Calculated properties

At the ωB97X-D3(BJ) level, gaseous ZrF(NMe2)2⁺ (singlet, cation of: bis(dimethylamido)fluorozirconium) shows a Zr–F separation of 1.898 angstrom, a Zr(center)–N(ligand) distance of 1.964 angstrom, a F–Zr–N angle of 117 ° and a N–Zr–N interatomic angle of 118 °.
According to ωB97X-D3(BJ), an intermediate of the gas-phase ligand exchange ZrF4 + BH3 → ZrHF3 + BH2F (singlet, with both the old and the new bonds) has a Zr–F distance (bond broken in the reaction) of 2.16 angstrom, a Mayer bond order of the Zr–F bond broken in the reaction of 0.36, a B–H distance (bond broken in the reaction) of 1.25 angstrom, a Mayer bond order of the B–H bond broken in the reaction of 0.78, a Zr–H distance (bond formed in the reaction) of 2.23 angstrom and a Zr–H Mayer BO (bond made in the reaction) of 0.20.
According to ωB97X-D3(BJ), the gas-phase ligand-exchange TS for ZrF4 + Si2H6 → ZrHF3 + SiH3SiH2F (along the singlet reaction coordinate) has a length of the breaking Zr–F bond of 2.16 angstrom, a Zr-F Mayer bond order (breaking bond) of 0.36, a length of the breaking Si–H bond of 1.71 angstrom, a Si-H Mayer bond order (breaking bond) of 0.49, a distance between the Zr and H atoms of the bond being made of 1.99 angstrom and a Zr–H Mayer bond order (forming bond) of 0.43.
At the ωB97X-D3(BJ) level, gaseous ZrF2Cl2⁺ (doublet, cation of: dichlorodifluorozirconium) shows a Zr(center)–F(ligand) distance of 1.849 angstrom, a Zr(center)–Cl(ligand) distance of 2.407 angstrom, a Cl–Zr–Cl interatomic angle of 67 °, a smallest Cl–Zr–F bond angle of 116 °, a max. bond angle Cl-Zr-F of 117 ° and a F–Zr–F interatomic angle of 115 °.
According to ωB97X-D3(BJ), gaseous ZrF3(NH2)⁺ (doublet, cation of: amidotrifluorozirconium) has a Zr(center)–F(ligand) distance of 1.863 angstrom, a Zr–N separation of 2.304 angstrom, a smallest F–Zr–F valence angle of 114 °, a largest F–Zr–F bond angle of 115 °, a smallest F–Zr–N bond angle of 103 ° and a max. bond angle F-Zr-N of 105 °.
According to ωB97X-D3(BJ), the gas-phase ZrF4 + Si2H6 silylation product complex before separation into Zr(SiH3)F3 and SiH3F (singlet state) has a Zr–F distance (bond broken in the reaction) of 2.38 angstrom, a Mayer bond order of the Zr–F bond broken in the reaction of 0.17, an interatomic distance for the Si–Si bond that undergoes cleavage of 3.80 angstrom, a Mayer bond order of the silicon–silicon bond that breaks during the reaction of 0.00, a Zr–Si distance (bond formed in the reaction) of 2.74 angstrom and a Zr–Si Mayer BO (bond made in the reaction) of 0.90.
At the ωB97X-D3(BJ) level, gaseous ZrF3Cl (name: chlorotrifluorozirconium) shows a Zr(center)–F(ligand) distance of 1.893 angstrom, a Zr–Cl separation of 2.339 angstrom, a Cl–Zr–F angle of 110 ° and a F–Zr–F interatomic angle of 109 °.
According to ωB97X-D3(BJ), the ligand redistribution ZrF4(g) + Al(C2H5)3(g) → Zr(C2H5)F3(g) + Al(C2H5)2F(g) has a R_Zr–F (reacting bond in reactant 1) of 1.90 angstrom, a Mayer bond order of the reacting Zr-F bond in the first reactant of 0.92, a net charge on the Zr atom in reactant 1 by Hirshfeld partitioning of 1.06 e, a reacting Al-C bond distance in reactant 2 of 1.96 angstrom, an Al–C Mayer bond order in the second reactant (reacting bond) of 1.03 and a Hirshfeld charge on Al in the second reactant of 0.57 e.
At the ωB97X-D3(BJ) level, the ligand redistribution ZrF4(g) + Al(CH3)2Cl(g) → ZrClF3(g) + Al(CH3)2F(g) shows a R_Zr–F (reacting bond in reactant 1) of 1.90 angstrom, a Mayer bond order of the reacting Zr-F bond in the first reactant of 0.92, a net charge on the Zr atom in reactant 1 by Hirshfeld partitioning of 1.06 e, a reacting Al-Cl bond distance in reactant 2 of 2.11 angstrom, an Al–Cl Mayer bond order in the second reactant (reacting bond) of 1.14 and a Hirshfeld charge on Al in the second reactant of 0.58 e.
According to PBE0-D3(BJ), gaseous ZrF4(SMe2) has a R(Zr-F), central atom-ligand of 1.910 angstrom, a R(Zr-S), central atom-ligand of 2.852 angstrom, an IAO partial charge of the central Zr atom of 1.88 e and a net atomic charge of the central zirconium atom by Bader partitioning of 2.76 e.
According to ωB97X-D3(BJ), the transition state of the gas-phase silylation ZrF4 + SiH4 → Zr(SiH3)F3 + HF (singlet path) has a length of the breaking Zr–F bond of 2.23 angstrom, a Zr-F Mayer bond order (breaking bond) of 0.36, a length of the breaking H–Si bond of 2.00 angstrom, a H-Si Mayer bond order (breaking bond) of 0.24, a distance between the Zr and Si atoms of the bond being made of 2.86 angstrom and a Zr–Si Mayer bond order (forming bond) of 0.66.
At the ωB97X-D3(BJ) level, the ligand redistribution ZrF4(g) + Si2H6(g) → ZrHF3(g) + SiH3SiH2F(g) shows a R_Zr–F (reacting bond in reactant 1) of 1.90 angstrom, a Mayer bond order of the reacting Zr-F bond in the first reactant of 0.92, a net charge on the Zr atom in reactant 1 by Hirshfeld partitioning of 1.06 e, a reacting Si-H bond distance in reactant 2 of 1.49 angstrom, a Si–H Mayer bond order in the second reactant (reacting bond) of 0.95 and a q_Hirshfeld(Si) at the reaction site in reactant 2 of 0.2 e.
At the ωB97X-D3(BJ) level, the product complex of the gas-phase ligand exchange ZrF4 + SiH2Cl2 → ZrClF3 + SiH2ClF (singlet) shows a Zr–F distance (bond broken in the reaction) of 2.42 angstrom, a Mayer bond order of the Zr–F bond broken in the reaction of 0.15, a Si–Cl distance (bond broken in the reaction) of 3.26 angstrom, a Mayer bond order of the Si–Cl bond broken in the reaction of 0.06, a Zr–Cl distance (bond formed in the reaction) of 2.38 angstrom and a Zr–Cl Mayer BO (bond made in the reaction) of 0.92.
According to ωB97X-D3(BJ), gaseous ZrFCl2 (name: dichlorofluorozirconium) has a Zr–F separation of 1.897 angstrom, a Zr(center)–Cl(ligand) distance of 2.339 angstrom, a Cl–Zr–Cl interatomic angle of 121 ° and a Cl–Zr–F angle of 119 °.
At the ωB97X-D3(BJ) level, the transition state of the gas-phase abstraction reaction between ZrF4 and SiH3 to give ZrF3 and SiH3F (doublet-state reaction) shows a length of the breaking Zr–F bond of 2.14 angstrom, a Zr-F Mayer bond order (breaking bond) of 0.40, a distance between the Si and F atoms of the bond being made of 1.88 angstrom and a Si–F Mayer bond order (forming bond) of 0.54.
According to ωB97X-D3(BJ), the transition state for the insertion reaction ZrF4 + SiH2 → Zr(SiH2F)F3 in the gas phase (singlet PES, step 2/2) has a Zr–F distance (bond broken in the reaction) of 2.79 angstrom, a Mayer bond order of the Zr–F bond broken in the reaction of 0.09, a Zr–Si distance (bond formed in the reaction) of 2.67 angstrom, a Zr–Si Mayer BO (bond made in the reaction) of 0.89, a Si–F distance (bond formed in the reaction) of 1.66 angstrom and a Si–F Mayer BO (bond made in the reaction) of 0.92.
At the ωB97X-D3(BJ) level, gaseous ZrF(NH2)⁺ (doublet, cation of: amidofluorozirconium) shows a Zr–F separation of 1.849 angstrom, a Zr–N separation of 1.954 angstrom and a F–Zr–N angle of 109 °.
At the ωB97X-D3(BJ) level, the product complex of the gas-phase protolysis ZrF4 + HI → ZrF3I + HF (singlet) shows a Zr–F distance (bond broken in the reaction) of 2.45 angstrom, a Mayer bond order of the Zr–F bond broken in the reaction of 0.20, a H–I distance (bond broken in the reaction) of 2.57 angstrom, a Mayer bond order of the H–I bond broken in the reaction of 0.09, a Zr–I distance (bond formed in the reaction) of 2.75 angstrom and a Zr–I Mayer BO (bond made in the reaction) of 0.89.
At the ωB97X-D3(BJ) level, gaseous ZrF(NMe2)2 (name: bis(dimethylamido)fluorozirconium) shows a Zr–F separation of 1.940 angstrom, a Zr(center)–N(ligand) distance of 2.026 angstrom, a F–Zr–N angle of 119 ° and a N–Zr–N interatomic angle of 122 °.
At the ωB97X-D3(BJ) level, the ligand redistribution ZrF4(g) + AlCl3(g) → ZrClF3(g) + AlCl2F(g) shows a R_Zr–F (reacting bond in reactant 1) of 1.90 angstrom, a Mayer bond order of the reacting Zr-F bond in the first reactant of 0.92, a net charge on the Zr atom in reactant 1 by Hirshfeld partitioning of 1.06 e, a reacting Al-Cl bond distance in reactant 2 of 2.07 angstrom, an Al–Cl Mayer bond order in the second reactant (reacting bond) of 1.27 and a Hirshfeld charge on Al in the second reactant of 0.54 e.